{"formula": "TiSn2Se6", "case": "sheet", "xc": "LAK", "remark": "doubtful: the result may owe much to the strain of another method's geometry", "VBM depth below vacuum [eV]": 5.88}
{"formula": "Ba₂SnGeSe₄", "case": "two-dimensional (2D) nanosheet", "xc": "HSE06@PBE", "remark": "doubtful", "VBM depth below vacuum [eV]": 3.12}
{"formula": "WCrO₆", "case": "two-dimensional (2D) nanosheet, isotropic in-plane strain of +3%", "xc": "revTPSS", "remark": "doubtful", "VBM depth below vacuum [eV]": 9.05}
{"formula": "indium(II) sulfide (InS)", "case": "two-dimensional (2D) nanosheet", "xc": "DFT (PBEsol)", "VBM depth below vacuum [eV]": 6.41}
{"formula": "MgSn₂O₃", "case": "two-dimensional (2D) nanosheet, +4% uniaxial strain along the shortest lattice vector", "xc": "HSE06@PBE", "VBM depth below vacuum [eV]": 5.51}
{"formula": "ZrSnS₄", "case": "two-dimensional (2D) nanosheet, isotropic in-plane strain of +0.5%", "xc": "DFT (PBEsol)", "VBM depth below vacuum [eV]": 6.61}
{"formula": "Ge3S4Se2", "case": "sheet", "xc": "DFT (PBEsol)", "remark": "doubtful", "VBM depth below vacuum [eV]": 5.67}
{"formula": "tungsten(IV) sulfide (WS₂)", "case": "two-dimensional (2D) nanosheet, isotropic in-plane strain of +1%", "xc": "DFT (PBE)", "VBM depth below vacuum [eV]": 5.68}
{"formula": "Sn₄S₂SeTe", "case": "two-dimensional (2D) nanosheet, in the Ge₄S₂SeTe lattice", "xc": "HSE06 hybrid DFT", "remark": "doubtful", "VBM depth below vacuum [eV]": 4.50}
{"formula": "germanium(II) selenide (GeSe)", "case": "two-dimensional (2D) nanosheet, isotropic in-plane strain of +1.5%", "xc": "HSE06@PBE", "VBM depth below vacuum [eV]": 5.02}
{"formula": "Tl₂ClI", "case": "two-dimensional (2D) nanosheet, isotropic in-plane strain of +3%", "xc": "DFT (PBE)", "remark": "doubtful", "VBM depth below vacuum [eV]": 5.35}
{"formula": "Bi2Te3", "case": "sheet", "xc": "HSE06 hybrid DFT", "VBM depth below vacuum [eV]": 5.84}
{"formula": "WMoSe₄", "case": "two-dimensional (2D) nanosheet, isotropic in-plane strain of +1.2%", "xc": "HSE06@PBE", "remark": "doubtful: the step to a band edge, which was taken from another method's bands, may not hold here", "VBM depth below vacuum [eV]": 5.39}
{"formula": "MnSb₂Se₂Te₂", "case": "two-dimensional (2D) nanosheet", "xc": "HSE06 hybrid DFT", "VBM depth below vacuum [eV]": 5.42}
{"formula": "Mo₂SeS₃", "case": "two-dimensional (2D) nanosheet, +2.4% uniaxial strain along the shortest lattice vector", "xc": "HSE06@PBE", "remark": "doubtful", "VBM depth below vacuum [eV]": 5.70}
{"formula": "GST-124 (GeSb₂Te₄)", "case": "two-dimensional (2D) nanosheet, +2% uniaxial strain along the shortest lattice vector", "xc": "RPBE", "VBM depth below vacuum [eV]": 4.67}
{"formula": "GeSiCS", "case": "sheet", "xc": "WC", "remark": "doubtful", "VBM depth below vacuum [eV]": 3.83}
{"formula": "Bi₃Sb₃SeS₂Te₆", "case": "two-dimensional (2D) nanosheet, isotropic in-plane strain of -0.8%", "xc": "HSE06@PBE", "remark": "doubtful", "VBM depth below vacuum [eV]": 4.91}
{"formula": "Ti2S3Se", "case": "sheet, -2% uniaxial strain along a shortest lattice vector", "xc": "DFT-LDA", "VBM depth below vacuum [eV]": 6.11}
{"formula": "Ge₄NH₄I", "case": "two-dimensional (2D) nanosheet", "xc": "r2SCAN meta-GGA", "remark": "doubtful", "VBM depth below vacuum [eV]": 4.79}
{"formula": "Zr₂SSe₃", "case": "two-dimensional (2D) nanosheet", "xc": "r2SCAN meta-GGA", "VBM depth below vacuum [eV]": 6.72}
{"formula": "HfSn3S8", "case": "sheet, -1% biaxial strain in its plane", "xc": "HSE06@PBE", "VBM depth below vacuum [eV]": 7.27}
{"formula": "PtSSe", "case": "two-dimensional (2D) nanosheet, isotropic in-plane strain of +1.6%", "xc": "MS2", "remark": "doubtful", "VBM depth below vacuum [eV]": 5.83}
{"formula": "Sb₂Te₂Se", "case": "two-dimensional (2D) nanosheet, isotropic in-plane strain of +4%", "xc": "DFT (PBEsol)", "VBM depth below vacuum [eV]": 5.11}
{"formula": "Bi₂Al₂As₃Br₃", "case": "two-dimensional (2D) nanosheet", "xc": "DFT-LDA", "remark": "doubtful", "VBM depth below vacuum [eV]": 5.23}
{"formula": "Zr₂As₂ClBr", "case": "two-dimensional (2D) nanosheet", "xc": "DFT (PBE)", "remark": "doubtful", "VBM depth below vacuum [eV]": 5.03}
{"formula": "WMoO₆", "case": "two-dimensional (2D) nanosheet", "xc": "PBEsol+U", "remark": "doubtful", "VBM depth below vacuum [eV]": 7.89}
{"formula": "W₂Se₃S", "case": "two-dimensional (2D) nanosheet", "xc": "HSE06 hybrid DFT", "remark": "doubtful", "VBM depth below vacuum [eV]": 5.48}
{"formula": "antimony oxysulfide (Sb₂OS₂)", "case": "two-dimensional (2D) nanosheet, uniaxially strained in-plane by +2.4%, normal to a shortest lattice vector", "xc": "LAK", "VBM depth below vacuum [eV]": 5.61}
{"formula": "platinum disulphide (PtS₂)", "case": "two-dimensional (2D) nanosheet", "xc": "MS2", "VBM depth below vacuum [eV]": 6.59}
{"formula": "indium sesquiselenide (In₂Se₃)", "case": "two-dimensional (2D) nanosheet", "xc": "HSE06@PBE", "VBM depth below vacuum [eV]": 6.67}
{"formula": "SnPtS₂Se₂", "case": "two-dimensional (2D) nanosheet, isotropic in-plane strain of +1.2%", "xc": "DFT (PBE)", "remark": "doubtful", "VBM depth below vacuum [eV]": 6.02}